We ran SevenNet-0 (machine-learned potential) on HfNi4Ga in Cmmm and found that its G_VRH is 68.21 GPa, its Hill Young's modulus EH is 181.6 GPa, its VRH Poisson's ratio is 0.331, its polycrystalline longitudinal sound velocity is 5.172 km s⁻¹, its transverse wave speed cT in a polycrystalline solid is 2.598 km s⁻¹ and its Debye temperature (elastic) is 366.8 K.